Calculated properties

Formula, System, Method, Remark, Result
gaseous BCl(OEt), name: chloro(ethoxo)boron, B2GP-PLYP-D3(BJ)//ωB97X-D3(BJ), not checked against measurements, vertical ionization energy 8.17 eV; adiabatic ionisation potential (AIP) 6.34 eV; vertical electron affinity (VEA) 0.31 eV; adiabatic electron affinity (anion is a weakly bound complex of fragments) 1.06 eV; VDE (anion optimizes to a loose complex of fragments) 4.27 eV
gaseous SiF3(O2CH), name: trifluoro(formato)silane, r2SCAN-D4//ωB97X-D3(BJ), not checked against measurements, vertical ionization energy 11.72 eV; adiabatic ionisation potential (AIP) 11.09 eV; adiabatic electron affinity E_ea 0.57 eV; VDE (anion) 2.61 eV
gaseous WBr5, name: tungsten pentabromide, ωB97M-V//ωB97X-D3(BJ), "not checked against measurements; unsure, as CCSD(T) disagrees", vertical ionization energy 8.65 eV
gaseous MoH2Cl4, name: tetrachlorodihydridomolybdenum, B2GP-PLYP-D3(BJ)//ωB97X-D3(BJ), not checked against measurements; the neutral has a lower form, vertical ionization energy 10.05 eV; adiabatic ionization energy (cation is a weakly bound complex of fragments) 7.10 eV; vertical electron affinity (VEA) 3.23 eV; adiabatic EA (anion rearranges during geometry optimization) 3.79 eV
gaseous CrOF, name: fluorooxochromium, r2SCAN-D4//ωB97X-D3(BJ), not checked against measurements, vertical ionization energy 9.50 eV; adiabatic ionisation potential (AIP) 9.37 eV; vertical electron affinity (VEA) 1.22 eV; adiabatic electron affinity E_ea 1.47 eV; VDE (anion) 1.72 eV
gaseous Ru(CO)4(NCMe), name: (acetonitrile)tetracarbonylruthenium, ωB97M-V//ωB97X-D3(BJ), not checked against measurements, vertical ionization energy 7.44 eV; adiabatic ionisation potential (AIP) 6.41 eV; adiabatic electron affinity (anion is a weakly bound complex of fragments) 1.31 eV; VDE (anion optimizes to a loose complex of fragments) 3.12 eV
gaseous Ta(NtBu), name: (tert-butylimido)tantalum, B2GP-PLYP-D3(BJ)//ωB97X-D3(BJ), not checked against measurements, vertical ionization energy 6.73 eV
gaseous SnCl(NH2), name: amidochlorotin, PBE0-D3(BJ)//ωB97X-D3(BJ), not checked against measurements, vertical ionization energy 9.55 eV; adiabatic ionisation potential (AIP) 8.94 eV; vertical electron affinity (VEA) 0.49 eV; adiabatic electron affinity E_ea 0.88 eV; VDE (anion) 1.44 eV
gaseous SnCl4, name: tin tetrachloride, ωB97M-V//ωB97X-D3(BJ), not checked against measurements, vertical ionization energy 12.17 eV; adiabatic ionisation potential (AIP) 11.27 eV; vertical electron affinity (VEA) 1.24 eV; adiabatic electron affinity E_ea 2.43 eV; VDE (anion) 3.70 eV
gaseous TaCl(NMe2), name: chloro(dimethylamido)tantalum, ωB97M-V//ωB97X-D3(BJ), not checked against measurements; a ground state's spin is unsure; spin-contaminated, vertical ionization energy 6.89 eV; adiabatic ionisation potential (AIP) 6.73 eV; vertical electron affinity (VEA) 0.55 eV; adiabatic electron affinity E_ea 0.71 eV
gaseous GaMe2Br, name: bromodimethylgallium, B2GP-PLYP-D3(BJ)//ωB97X-D3(BJ), -, vertical ionization energy 9.73 eV
gaseous GeMe3(vinyl), name: trimethyl(vinyl)germane, B2GP-PLYP-D3(BJ)//ωB97X-D3(BJ), not checked against measurements, vertical ionization energy 9.63 eV; adiabatic ionisation potential (AIP) 8.98 eV
gaseous WOBr3, name: tribromooxotungsten, B2GP-PLYP-D3(BJ)//ωB97X-D3(BJ), not checked against measurements, vertical ionization energy 7.80 eV; adiabatic ionisation potential (AIP) 7.54 eV; vertical electron affinity (VEA) 2.00 eV; adiabatic electron affinity E_ea 2.36 eV; VDE (anion) 2.58 eV
gaseous Ni(CO)3(thf), name: tricarbonyl(tetrahydrofuran)nickel, ωB97M-V//ωB97X-D3(BJ), not checked against measurements; the double hybrid and the other functionals disagree, vertical ionization energy 7.26 eV; adiabatic ionisation potential (AIP) 6.47 eV
gaseous MoSCl4, name: tetrachlorosulfidomolybdenum, r2SCAN-D4//ωB97X-D3(BJ), not checked against measurements, vertical ionization energy 10.12 eV; adiabatic ionisation potential (AIP) for forming the rearranged cation 9.06 eV; vertical electron affinity (VEA) 3.51 eV; adiabatic electron affinity E_ea 3.81 eV; VDE (anion) 3.84 eV
gaseous Ir(EtCp)(C2H4), name: (ethylcyclopentadienyl)(ethylene)iridium, r2SCAN-D4//ωB97X-D3(BJ), not checked against measurements, vertical ionization energy 6.86 eV; adiabatic ionisation potential (AIP) 6.58 eV; vertical electron affinity (VEA) 0.58 eV; adiabatic electron affinity E_ea 0.86 eV; VDE (anion) 1.14 eV
gaseous NiPr, name: isopropylnitrene, CCSD(T)//ωB97X-D3(BJ), not checked against measurements, vertical ionization energy 10.30 eV; adiabatic ionisation potential (AIP) for forming the rearranged cation 6.50 eV; VDE (anion) 0.35 eV
gaseous IrMeCl, name: chloro(methyl)iridium, CCSD(T)//ωB97X-D3(BJ), "not checked against measurements; a ground state's spin is unsure; not a one-electron transition, so may not be a spectrum's first strong band", vertical ionization energy 8.79 eV
gaseous Ga(OMe)3, name: trimethoxogallium, B2GP-PLYP-D3(BJ)//ωB97X-D3(BJ), not checked against measurements, vertical ionization energy 10.09 eV; adiabatic ionisation potential (AIP) for forming the rearranged cation 8.85 eV; adiabatic electron affinity E_ea 0.66 eV; VDE (anion) 1.86 eV
gaseous Se(SMe)2, name: bis(methanethiolato)selenium, B2GP-PLYP-D3(BJ)//ωB97X-D3(BJ), not checked against measurements, vertical ionization energy 8.60 eV; adiabatic ionisation potential (AIP) 7.96 eV; adiabatic electron affinity E_ea 0.79 eV; VDE (anion) 2.00 eV
gaseous SiF3I, name: trifluoroiodosilane, PBE0-D3(BJ)//ωB97X-D3(BJ), -, vertical ionization energy 10.73 eV; adiabatic ionisation potential (AIP) 10.31 eV
gaseous AlCl2, name: aluminium dichloride, CCSD(T)//ωB97X-D3(BJ), not checked against measurements, vertical ionization energy 8.79 eV; vertical electron affinity (VEA) 1.87 eV; adiabatic electron affinity E_ea 2.35 eV; VDE (anion) 2.88 eV
gaseous TaF3Cl2, name: dichlorotrifluorotantalum, CCSD(T)//ωB97X-D3(BJ), not checked against measurements, vertical ionization energy 12.73 eV; adiabatic ionisation potential (AIP) 11.04 eV; vertical electron affinity (VEA) 1.16 eV; adiabatic electron affinity E_ea 1.95 eV; VDE (anion) 2.54 eV
gaseous Cu(CNMe), name: (methyl isocyanide)copper, PBE0-D3(BJ)//ωB97X-D3(BJ), not checked against measurements, vertical ionization energy 5.53 eV; adiabatic ionisation potential (AIP) 5.51 eV; adiabatic electron affinity (anion is a weakly bound complex of fragments) 0.81 eV; VDE (anion optimizes to a loose complex of fragments) 1.53 eV
gaseous GeMeCl2, name: dichloro(methyl)germanium, PBE0-D3(BJ)//ωB97X-D3(BJ), not checked against measurements, vertical ionization energy 8.76 eV; adiabatic ionisation potential (AIP) 7.68 eV; vertical electron affinity (VEA) 1.91 eV; adiabatic electron affinity E_ea 2.77 eV; VDE (anion) 3.35 eV
gaseous TaCl5(C2H4), name: pentachloro(ethylene)tantalum, PBE0-D3(BJ)//ωB97X-D3(BJ), not checked against measurements, vertical ionization energy 10.29 eV; adiabatic ionisation potential (AIP) for forming the rearranged cation 9.11 eV; vertical electron affinity (VEA) 2.22 eV; adiabatic electron affinity E_ea 2.71 eV; VDE (anion) 3.32 eV
gaseous Ru(allyl)I, name: (allyl)iodoruthenium, r2SCAN-D4//ωB97X-D3(BJ), not checked against measurements, vertical ionization energy 7.73 eV; adiabatic electron affinity E_ea 1.78 eV
gaseous W(CO)2(NH3), name: amminedicarbonyltungsten, PBE0-D3(BJ)//ωB97X-D3(BJ), not checked against measurements, vertical ionization energy 6.66 eV; adiabatic ionisation potential (AIP) 6.43 eV; vertical electron affinity (VEA) 0.86 eV; adiabatic electron affinity E_ea 0.85 eV; VDE (anion) 1.16 eV
gaseous SeOF, name: fluorooxoselenium, PBE0-D3(BJ)//ωB97X-D3(BJ), not checked against measurements, vertical ionization energy 10.15 eV; adiabatic ionisation potential (AIP) 10.00 eV; vertical electron affinity (VEA) 1.41 eV; VDE (anion) 1.84 eV
gaseous cyclohexanone, -, ωB97M-V//ωB97X-D3(BJ), -, vertical ionization energy 9.21 eV; adiabatic ionisation potential (AIP) 9.01 eV
gaseous WCp, name: (cyclopentadienyl)tungsten, ωB97M-V//ωB97X-D3(BJ), not checked against measurements; a ground state's spin is unsure; a structure keeps a stray imaginary mode, vertical ionization energy 6.05 eV; vertical electron affinity (VEA) 0.75 eV; adiabatic electron affinity E_ea 0.80 eV
gaseous SnFCl2, name: dichlorofluorotin, PBE0-D3(BJ)//ωB97X-D3(BJ), not checked against measurements, vertical ionization energy 10.01 eV; adiabatic ionisation potential (AIP) 9.07 eV; vertical electron affinity (VEA) 3.28 eV; adiabatic electron affinity E_ea 4.00 eV; VDE (anion) 4.44 eV